First-principles data

CaNb₂Ir₂ in I4/mmm / DFT (LDA) / D(E) averaged from about 0.2 eV below to about 0.2 eV above E_F: 0.539 states/eV per atom
Y₂CoPtB in P4/mmm, ε_biax = +3% in the (110) plane, all other strains zero / DFT-r2SCAN / D(E) averaged from about 0.2 eV below to about 0.2 eV above E_F: 0.652 states/eV per atom / energy relative to the unstrained structure: 27.02 meV per atom / avg. in-plane stress (+ = tension): 7.355 GPa
CaMg in Pm3̄m / DFT-PBEsol / D(E) averaged from about 0.2 eV below to about 0.2 eV above E_F: 0.899 states/eV per atom / average Fermi velocity: 5.506 10⁵ m/s / isotropically averaged Drude plasma energy: 5.613 eV / direction-averaged ρλ: 10.76 10⁻¹⁶ Ω m²
NbZn₆Sn in P4/mmm, in the unit cell of NbPd₆Sn / optB88-vdW / D(E) averaged from about 0.2 eV below to about 0.2 eV above E_F: 0.386 states/eV per atom
AgAuCuSbTe₄ in P222 / r2SCAN+SOC / D(E) averaged from about 0.2 eV below to about 0.2 eV above E_F: 0.594 states/eV per atom
ZrTiNSe in P6̄m2 / DFT (LDA) / D(E) averaged from about 0.2 eV below to about 0.2 eV above E_F: 0.419 states/eV per atom
SrRh₂Sn₂ in I4/mmm, in the unit cell of SrAg₂Sn₂ / DFT (LDA) / D(E) averaged from about 0.2 eV below to about 0.2 eV above E_F: 0.785 states/eV per atom
BaZnGe in P6₃/mmc / HISS / D(E) averaged from about 0.2 eV below to about 0.2 eV above E_F: 0.096 states/eV per atom
ScZr₄Cd in Cmmm, in the unit cell of ScZr₄In / DFT-r2SCAN / D(E) averaged from about 0.2 eV below to about 0.2 eV above E_F: 1.213 states/eV per atom
FeCo₂Ga in Fm3̄m, uniaxially strained by -0.75% along [111] / DFT-PBEsol / D(E) averaged from about 0.2 eV below to about 0.2 eV above E_F: 0.288 states/eV per atom / average Fermi velocity: 5.888 10⁵ m/s / spin polarization ratio near the Fermi energy: 51.10 % / largest on-site spin moment: 2.758 μ_B / energy relative to the unstrained structure: 0.738 meV per atom / stress along the uniaxial loading direction (positive for tension): -2.816 GPa
CoZn in Pm3̄m / WC / D(E) averaged from about 0.2 eV below to about 0.2 eV above E_F: 1.477 states/eV per atom / average Fermi velocity: 2.076 10⁵ m/s / spin polarization ratio near the Fermi energy: -80.41 %
Hf6O in P-31m / DFT-r2SCAN / D(E) averaged from about 0.2 eV below to about 0.2 eV above E_F: 0.475 states/eV per atom
NbW5 in P-3m1 / DFT (LDA) / D(E) averaged from about 0.2 eV below to about 0.2 eV above E_F: 0.389 states/eV per atom
TaMo6 in R-3m / DFT-PBEsol / D(E) averaged from about 0.2 eV below to about 0.2 eV above E_F: 0.504 states/eV per atom / shear modulus (VRH average): 124.0 GPa / Hill-averaged Young's modulus: 322.7 GPa / elastic stiffness coefficient c11: 429.2 GPa / elastic stiffness coefficient c12: 180.9 GPa / elastic stiffness coefficient c13: 202.6 GPa
Sb₃GaN₂As₂ in Amm2, in the unit cell of In₃GaN₂As₂ / vdW-DF2 / D(E) averaged from about 0.2 eV below to about 0.2 eV above E_F: 0.475 states/eV per atom
SrNiRuGe₂ in I4̄m2, +3% biaxial strain parallel to (001) / DFT-PBEsol / D(E) averaged from about 0.2 eV below to about 0.2 eV above E_F: 0.555 states/eV per atom / energy relative to the unstrained structure: 17.40 meV per atom / avg. in-plane stress (+ = tension): 4.485 GPa
HfZrGe in P4/nmm / DFT-r2SCAN / D(E) averaged from about 0.2 eV below to about 0.2 eV above E_F: 0.610 states/eV per atom
TiCoIrAl in Pmmm, on the lattice of TiCoNiAl / DFT-r2SCAN / D(E) averaged from about 0.2 eV below to about 0.2 eV above E_F: 0.312 states/eV per atom / average Fermi velocity: 4.379 10⁵ m/s / spin polarization ratio near the Fermi energy: 82.19 % / largest on-site spin moment: 1.148 μ_B / isotropically averaged Drude plasma energy: 4.028 eV / direction-averaged ρλ: 16.59 10⁻¹⁶ Ω m²
MgAg2Al2 in C2/m, +3.6% biaxial strain in the (001) plane, other dimensions held / DFT-r2SCAN / D(E) averaged from about 0.2 eV below to about 0.2 eV above E_F: 0.234 states/eV per atom / avg. in-plane stress (+ = tension): 6.555 GPa
Y2PdGa in Amm2 / SCAN / D(E) averaged from about 0.2 eV below to about 0.2 eV above E_F: 0.774 states/eV per atom / average Fermi velocity: 3.053 10⁵ m/s
TiSnS₂Se₂ in Pm, at 6 GPa / HSE06+D3(BJ) / D(E) averaged from about 0.2 eV below to about 0.2 eV above E_F: 0.090 states/eV per atom
ZrTi₂N in Cmmm / DFT (LDA) / D(E) averaged from about 0.2 eV below to about 0.2 eV above E_F: 0.451 states/eV per atom / average Fermi velocity: 3.680 10⁵ m/s
BaCdPt₂In in F222 / DFT-r2SCAN / D(E) averaged from about 0.2 eV below to about 0.2 eV above E_F: 0.452 states/eV per atom
NbTi₂MoB₄ in Amm2, in the unit cell of NbW₂MoB₄ / DFT-r2SCAN / D(E) averaged from about 0.2 eV below to about 0.2 eV above E_F: 0.290 states/eV per atom